Calculated properties

r2SCAN predicts that the Ru (11-22) surface (space group P63/mmc) (16.0 Å thick slab, relaxed (1×1) surface, cleaved between atomic layers 1.14 Å apart, Ru atom 2.15 Å below the topmost atom) has an outward displacement from the bulk site of -0.01 Å, a lateral displacement from the bulk site of 0.02 Å, a Bader charge of 0.05 e and a shortest Ru-Ru distance of 2.516 Å.
PBEsol predicts that a kink in the A-type step on the (111) surface of Ni (space group Fm-3m) (6-fold coordinated Ni site (neighbors within 2.94 Å) on vicinal (9 7 13) with 8.2 Å wide terraces and a kink–kink distance of 6.1 Å, no reconstruction) has an outward displacement from the bulk site (normal to the vicinal surface) of -0.14 Å, a mean change in its bond lengths from the bulk of -2.7 %, a centre of its occupied d states (relative to the Fermi level) of -1.62 eV and an atomic magnetic moment of 0.77 μB.
r2SCAN gives the ZrO2 (101) surface (space group P42/nmc) (tetragonal structure, 17.8 Å slab, relaxed in the 1×1 cell, cut between atomic planes 1.17 Å apart, with O outermost on both sides, for the O atom 0.21 Å below the outermost atom) an outward displacement from the bulk site of 0.03 Å, a lateral displacement from the bulk site of 0.02 Å, a Bader charge of -1.35 e and a shortest O-Zr distance of 2.12 Å.
PBEsol predicts that the step edge parallel to [001] between (110) terraces of Ir (space group Fm-3m) (average over 11-fold coordinated Ir atoms (neighbors within 3.25 Å) on the stepped (650) surface with 14.9 Å wide terraces and unreconstructed single-layer steps) has an outward displacement from the bulk site (normal to the vicinal surface) of 0.05 Å, a mean change in its bond lengths from the bulk of -0.5 % and a centre of its occupied d states (relative to the Fermi level) of -3.73 eV.
r2SCAN predicts that the (010) surface of TiSi2 (space group Cmcm) (C49 structure, axes a < c < b, 20.3 Å slab, relaxed in the 1×1 cell, cut between atomic planes 1.57 Å apart, with Si outermost on both sides, for the Si atom 2.43 Å below the outermost atom) has an outward displacement from the bulk site of 0.01 Å, a lateral displacement from the bulk site of 0.00 Å, a Bader charge of -0.46 e and a shortest Si-Si distance of 2.507 Å.
r2SCAN gives the HfN (111) surface (space group Fm-3m) (relaxed 1×1 slab with N and Hf terminations, thickness 15.7 Å, interlayer spacing at the cut 1.31 Å, outermost N of the N-terminated surface) (remark: r2SCAN probably overstates the clean faces' magnetism) an outward displacement from the bulk site of -0.28 Å, a lateral displacement from the bulk site of 0.00 Å, a Bader charge of -1.56 e, a shortest N-Hf distance of 2.002 Å and an atomic magnetic moment of 0.00 μB.
r2SCAN predicts that the SiO2 (01-12) surface (space group P3121) (α-quartz structure, 16.0 Å slab, relaxed in the 1×1 cell, cut between atomic planes 0.23 Å apart, with O outermost on one side and Si on the other, on the side cut with Si outermost, for the O atom 0.14 Å below the outermost atom) (remark: a lower magnetic state may have been missed; may depend on the slab's thickness; the slab may have begun to change phase, so it may depend on the thickness; the clean faces are a reconstruction, which may need heat to form; the indices depend on the axes' setting, which may be turned 180° about c from the usual one) has an outward displacement from the bulk site of -0.06 Å, a lateral displacement from the bulk site of 0.73 Å, a Bader charge of -1.60 e and a shortest O-Si distance of 1.687 Å.
r2SCAN gives the (110) surface of IrO2 (space group P42/mnm) (rutile-type structure, 15.9 Å slab, relaxed in the 1×1 cell, cut between atomic planes 0.74 Å apart, with O outermost on both sides, for the O atom 2.40 Å below the outermost atom) (remark: may be of another magnetic state) an outward displacement from the bulk site of 0.01 Å, a lateral displacement from the bulk site of 0.00 Å, a Bader charge of -0.92 e and a shortest O-Ir distance of 1.957 Å.
PBEsol predicts that a kink in a step parallel to the [1-11] direction on the (110) facet of W (space group Im-3m) (11-fold coordinated W site (neighbors within 3.28 Å) on vicinal (13 11 -4) with 9.3 Å wide terraces and a kink–kink distance of 9.1 Å, no reconstruction) has an outward displacement from the bulk site (normal to the vicinal surface) of 0.00 Å, a mean change in its bond lengths from the bulk of -0.5 % and a centre of its occupied d states (relative to the Fermi level) of -2.58 eV.
r2SCAN predicts that the BeTe (100) surface (space group F-43m) (Be atom 1.48 Å below the topmost atom on the Be-terminated side of a relaxed 19.8 Å thick (1×1) slab, other side Te-terminated, cleaved between planes 1.42 Å apart) (remark: the clean faces are a reconstruction, which may need heat to form; may depend on the slab's thickness) has an outward displacement from the bulk site of 0.15 Å, a lateral displacement from the bulk site of 0.16 Å, a Bader charge of 1.44 e and a shortest Be-Be distance of 2.327 Å.
PBEsol predicts that the type-B close-packed step edge with a triangular microfacet on the Ti-terminated (111) face of TiN (space group Fm-3m) (unreconstructed, one layer high, from the vicinal (553) surface with terraces 11.2 Å wide, lowest-energy edge termination in PBEsol at midway chemical potentials, whose least coordinated atom is Ti with 3 neighbours, with 0.67 more N atoms per period than the crystal and its terraces would have, mean over the Ti atoms with 3 neighbours within 2.53 Å) has an outward displacement from the bulk site (normal to the vicinal surface) of -0.12 Å, a mean change in its bond lengths from the bulk of -4.6 % and a centre of its occupied d states (relative to the Fermi level) of -2.57 eV.